Compound, Symmetry, Method, Remark, Mixing energy relative to MgSiO3 and MgGeO3 in the Cmcm structure [meV per atom]
Mg2SiGeO6, No. 12, PBE0-1/3, doubtful: it includes the strain energy of another functional's geometry, 9.566